First-principles data

Crystal	Symmetry	Case	Method	Remark	Result
N-incorporated SiO2 on Si(001)	-	Si atom (bonded to 1 N at 1.71 Å, 1 H at 1.81 Å and 2 Si at 2.32 to 2.37 Å; 2.0 Å from the defect's centre; 1.3 Å into the Si from the interface) at a regular Si-Si bond with added F (charge +1; 1.2 Å into the Si from the interface) in a stack	DFT-HSE06	one small model of the interface	IAO partial charge on Si in the ground state 0.76 e
ZnTe (zinc telluride)	-	Al_i	r2SCAN+rVV10 with HSE06 band edges	a lower state may be missing; the guest may have taken a host atom's site; such peaks were too low in GaN	peak emission energy Eem for electron capture at charge +2 (if radiative) 1.46 eV
the gas-phase protolysis TiI4 + CH3OH → Ti(CH3O)I3 + HI	-	-	transition-state theory with Eckart tunneling on ωB97M-V//ωB97X-D3(BJ)	this method missed its lab check on rates	log₁₀ of the rate coefficient in cm³ molecule⁻¹ s⁻¹ at 100 °C in the high-pressure limit -16.2; log₁₀ of the rate coefficient in cm³ molecule⁻¹ s⁻¹ at 200 °C in the high-pressure limit -15.5; log₁₀ of the rate coefficient in cm³ molecule⁻¹ s⁻¹ at 300 °C in the high-pressure limit -15.0; log₁₀ of the rate coefficient in cm³ molecule⁻¹ s⁻¹ at 400 °C in the high-pressure limit -14.6
thermal ALD of Rh on Rh(111) using Rh(C2H4)2(acac) and O3	-	doses: 10 Pa for 2 s then 100 Pa for 10 s, with 5 s purges, acac: acetylacetonate	a mean-field microkinetic model on RPBE//rev-vdW-DF2 (worse than guessing on published processes)	this model missed its lab check; depends on steps whose barriers are unknown; the model has no sink for the precursor's carbon, so any that stays limits growth; no growth of Rh, with solid RhO2 favoured; that may be false, as this functional puts deposition too far uphill	net Rh atom uptake per ALD cycle at 100 °C 0.00 atoms/nm²; net Rh atom uptake per ALD cycle at 200 °C 0.00 atoms/nm²; net Rh atom uptake per ALD cycle at 300 °C 0.00 atoms/nm²
SiC	P63mc, #186	extrinsic SF on (0001), repeated every 53 Å	TASK on r2SCAN geometries	not checked against measurements	computed bandgap narrowing 0.688 eV; valence band maximum relative to that of the perfect crystal 0.088 eV; ΔEc relative to the perfect crystal (positive = higher in energy) -0.600 eV
gas-phase dissociative electron attachment e⁻ + SiMe2F(NHSiMe3) → SiMe2F⁻ + NHSiMe3	-	-	PBE0-D3(BJ)//ωB97X-D3(BJ)	not checked against measurements	thermochemical threshold at 0 K 3.94 eV
the gas-phase dissociative electron attachment e⁻ + NEt3 → CH3CH2N(CH2CH2)CH2CH3 + H⁻	-	parent molecule: triethylamine	CCSD(T)//ωB97X-D3(BJ)	not checked against measurements	thermochemical threshold at 0 K 3.56 eV
bare Ru(0001)	-	reaction MoCl5 → MoCl4* + Cl* at a full inhibitor layer of butanal (bound by butanal → C4H7O* + ½ H2; 3.8 per nm²), less one molecule per cell,, 1.57 nm² cell, gas at 10 Pa	transition-state theory on optB88-vdW//r2SCAN+rVV10	not checked against measurements; from a constrained structure, not a true saddle; the inhibitors move aside, over an unknown barrier; with estimated vibrations	Arrhenius activation energy of the reaction from the adsorbed state at 400 °C 0.24 eV; base-10 logarithm of the unimolecular rate constant from the adsorbed state in s⁻¹ at 400 °C 11.4; log10 of the reverse rate constant in s⁻¹ at 400 °C 11.6; log10 of the site-normalized forward reaction rate in s⁻¹ at 400 °C, treating the reaction as irreversible 4.1
Ru-Ti compound RuTi	Pm-3m, #221	Cu_Ru, rich limits set by the pure elements or spontaneous vacancies, ignoring other compounds	PBEsol on r2SCAN geometries	not checked against measurements	solution energy of Cu under Ru-rich conditions, relative to bulk Cu 1.60 eV; solution energy of Cu under Ti-rich conditions, relative to bulk Cu 0.09 eV
GaP (gallium phosphide)	-	P_i, in its lowest form at each charge	DFT-HSE06	not checked against measurements	minimum eigenvalue of the elastic dipole tensor P(q = -1), electron chemical potential at the VBM (positive for a defect that expands the host) 7.7 eV; elastic dipole tensor, middle principal component, q = -1, EF at VBM, positive if the defect expands the lattice 10.9 eV; P1 in the -1 charge state for EF = Ev (elastic dipole principal values ordered P1 ≥ P2 ≥ P3, positive for dilatation of the crystal) 17.5 eV
amorphous InGaZnO4 (cooled at 3 K/ps)	-	O atom (bonded to 2 Ga and 1 Zn; 2.71 Å from the defect) at interstitial H (charge -1; as H on metal; nearest metals Ga at 1.6 Å, In at 2.1 Å, Zn at 2.6 Å, Zn at 3.2 Å and Zn at 3.3 Å)	LAK on r2SCAN geometries	such values missed their lab check; a learned potential made the glass; usually not the lowest form at this charge; includes a lasting rearrangement of the glass	¹⁷O quadrupole coupling constant (C_Q) 4.71 MHz
the gas-phase reaction Si(OMe)3(StBu) → Si(OMe)3 + StBu	-	-	a collision-limit estimate on ωB97M(2)//PBE0-D3(BJ)	not checked against measurements	upper bound on log10(k∞/s⁻¹) at 200 °C -23.9; upper bound on log10(k∞/s⁻¹) at 300 °C -16.2; upper bound on log10(k∞/s⁻¹) at 400 °C -10.8